Simulation summary

SiO2 on Si0.75Ge0.25(001) biaxially strained to the Si lattice constant, Ge atom (bonded to 4 Si at 2.39 to 2.54 Å; 2.3 Å from the defect's centre; 0.5 Å into the Si0.75Ge0.25 from the interface) at a Ge vacancy (charge -1; spin moment 1 μB; 2.1 Å into the Si0.75Ge0.25 from the interface) in a stack / HSE06 (remark: one small model of the interface; the alloy is an ordered stand-in) / ground-state intrinsic atomic orbital (IAO) charge on the germanium atom -0.31 e
GeO2 on Ge(001) (model 2), Ge atom (bonded to 3 Ge at 2.50 to 2.57 Å; 0.0 Å from the defect's centre; at the interface) at a Ge dangling bond (backed by three Ge) (charge 0; spin moment 1 μB; at the interface) in a stack / HSE06 (remark: one small model of the interface) / ground-state intrinsic atomic orbital (IAO) charge on the germanium atom 0.04 e